Computed values

crystal  symmetry  case  experiment  method  remark  result
Mn2ReCSn  P4/mmm, No. 123  +1% biaxial strain in the (001) plane  -  GGA-PBEsol  -  V/N 12.6 Å³ per atom
SnWSe4  P2/m, No. 10  -  -  r²SCAN  -  electronic DOS in a window of about ±0.2 eV centered on the Fermi energy 0.330 states/eV per atom
Mn3Pt  P-4m2, No. 115  -0.75% biaxial strain in the (001) plane  -  r²SCAN  -  net magnetization 0.00 μB/atom
Tl2NiVO4  Imma  -  -  PBE+U  -  largest on-site spin moment 1.750 μ_B
LaLuO3  P3m1  -  LaLuO3 (perovskite, Pnma): static permittivity = 22 (single crystal)  GGA-PBEsol  -  static εr 21.2
GeSi3O8  P3  -  -  r²SCAN  -  mh* (harmonic average over directions) 1.907 mₑ
LiPdGa2  Fm-3m  -  -  SevenNet-l3i5 (machine-learned potential)  -  ΔEf -0.53 eV/atom
Ga3AlN3P  P3m1, No. 156  +1.5% biaxial strain in the (0001) plane, other dimensions held  -  GGA-PBE  -  electronic DOS in a window of about ±0.2 eV centered on the Fermi energy 0.061 states/eV per atom; strain energy per atom 5.485 meV/atom; mean in-plane stress σ∥ (positive = tensile) 4.206 GPa
AlCoPtNi  Pmmm, No. 47  -1% uniaxial strain along [001]  -  GGA-PBEsol  -  V/N 12.2 Å³ per atom
ZnCo2Ge  Fm-3m  on the lattice of MnCo2Ge  -  GGA-PBEsol  -  electronic DOS in a window of about ±0.2 eV centered on the Fermi energy 0.656 states/eV per atom; average band velocity magnitude at EF 2.615 10⁵ m/s; largest on-site spin moment 0.001 μ_B; direction-averaged Drude plasma frequency 4.291 eV; direction-averaged resistivity scaling figure of merit (ρ0λ) 12.59 10⁻¹⁶ Ω m²
CuAu-ordered GaAlAs2  -  +2% uniaxial strain along [001]  -  r²SCAN  -  frequency of the lowest Γ-point optical mode (negative values denote imaginary frequencies) 94.56 cm^-1
Ge3Si3N8  R-3m, No. 166  -2.4% uniaxial strain along [0001]  -  GGA-PBEsol  -  unit-cell parameter a 5.651 Å; c 13.54 Å; density ρ 5.509 g/cm³; average nearest-neighbor distance 1.872 Å; distance from germanium to the closest atom in its first coordination shell 1.859 Å; largest Ge–ligand distance in the first coordination shell 1.948 Å
MgCd2HgTe4  Pm, No. 6  -1.5% uniaxial strain along [010]  -  HSE06@PBE  -  computed E_gap 1.39 eV
Mo2Ga3  P4/m, No. 83  -  -  PET-OMat-S (machine-learned potential)  -  Hill-averaged shear modulus GH 49.49 GPa; E_VRH 133.7 GPa; second-order elastic constant C11 188.6 GPa; second-order elastic constant C12 136.4 GPa; second-order elastic constant C13 122.0 GPa; second-order elastic constant C33 210.3 GPa
LaTeCl  P4/nmm, No. 129  -  -  r²SCAN  doubtful: two programs disagree under PBEsol  mh* (harmonic average over directions) 0.785 mₑ
MgZnV2F10  C2, No. 5  -  -  optB88-vdW  -  net magnetization 0.29 μB/atom
Ni3Pb2S2  R-3m, No. 166  -  -  r²SCAN  -  ΔEf -0.39 eV/atom
SnTiS4  P3m1  on the lattice of SnGeS4  -  HSE  -  computed direct band gap 1.394 eV
Na2HCl  R-3m, No. 166  -  -  GGA-PBE  -  B0 22 GPa
Li2Sr6SbAsO12  R-3, No. 148  -0.8% biaxial strain in the (11-20) plane  -  HSE06@PBE  -  computed E_gap 4.97 eV
K4ZnBiAs  R3m, No. 160  -  -  GGA-PBE  doubtful  mh* (harmonic average over directions) 1.520 mₑ
VReS2Te2  P-6m2, No. 187  -  -  PBE+D3(BJ)  -  unit-cell parameter a 3.261 Å; c 12.24 Å; density ρ 8.198 g/cm³; average nearest-neighbor distance 2.536 Å; distance from vanadium to the closest atom in its first coordination shell 2.364 Å; largest V–ligand distance in the first coordination shell 2.364 Å
α-ZrNI  -  -  -  LDA (VWN)  -  mh* (harmonic average over directions) 0.361 mₑ
SbGaN2  R3m, No. 160  -  -  GGA-PBE  -  density ρ 5.320 g/cm³; average nearest-neighbor distance 2.030 Å; unit-cell parameter a 3.257 Å; c 22.37 Å; average distance from the Sb site to its 4 nearest neighbors 2.439 Å
LiTi3O4  Cmmm, No. 65  at 20 GPa  -  r²SCAN  -  electronic DOS in a window of about ±0.2 eV centered on the Fermi energy 0.376 states/eV per atom
AgCu7O4  P2/m  -0.75% biaxial strain in the (010) plane  -  PET-OMAD-S (machine-learned potential)  -  V/N 13.0 Å³ per atom
Ge3Si  R3m, No. 160  -  -  GGA-PBE  -  computed E_gap 0.23 eV
CdZn2S2Se  P3m1  +2.4% biaxial strain in the (0001) plane, other dimensions held  -  PBE+D3(BJ)  -  mh* (harmonic average over directions) 0.342 mₑ
fluorite-type LuH2  Fm-3m  +0.5% biaxial strain in the (111) plane  -  WC  -  electronic DOS in a window of about ±0.2 eV centered on the Fermi energy 0.194 states/eV per atom; average band velocity magnitude at EF 7.142 10⁵ m/s
ScGaN2  P3m1  -  -  GGA-PBEsol  -  V/N 12.8 Å³ per atom
LuYAl2O6  P4/mmm, No. 123  -  -  MACE-MPA-0 (machine-learned potential)  -  second-order elastic constant C44 142.3 GPa
ScGa3O6  Cm, No. 8  -  -  r²SCAN  -  ΔEf -2.46 eV/atom